First-principles data

| crystal | space group | case | method | remark | highest optical phonon frequency at Γ [cm-1] |
|---|---|---|---|---|---|
| tetragonal SnCuSr | P4/nmm | - | PET-OMat-S (machine-learned potential) | without LO-TO splitting | 155 |
| monoclinic SnAg$_2$BaS$_2$Se$_2$ | C2 | ε$_{biax}$ = -2% in the (001) plane | DFT-HSE06 | without LO-TO splitting | 346 |
| Ti2WAl3 | Cmmm | - | DFT-PBEsol | without LO-TO splitting | 339 |
| rhombohedral iridium | R-3m | - | PET-OMat-S (machine-learned potential) | without LO-TO splitting | 174 |
| monoclinic gallium orthovanadate | P2/c | - | DFT-r2SCAN | without LO-TO splitting | 838 |
| monoclinic Sn$_3$GeSe$_4$ | Cm | - | DFT-PBEsol | without LO-TO splitting | 225 |
| rhombohedral InZr$_2$N | R3m | - | DFT-r2SCAN | without LO-TO splitting | 499 |
| Mg3N2 | R-3c | - | DFT-r2SCAN | without LO-TO splitting | 565 |
| WZr3C4 | Amm2 | - | DFT-PBEsol | without LO-TO splitting | 738 |
| Y2PTe | R-3m | - | PET-MAD-S 1.6 (machine-learned potential) | without LO-TO splitting | 284 |
| orthorhombic MoTi$_3$Si$_2$ | Fmm2 | +2% axial strain in the [010] direction | MACE-MPA-0 (machine-learned potential) | without LO-TO splitting | 339 |
| V2Ni | Fmmm | - | PET-OMat-S (machine-learned potential) | without LO-TO splitting | 281 |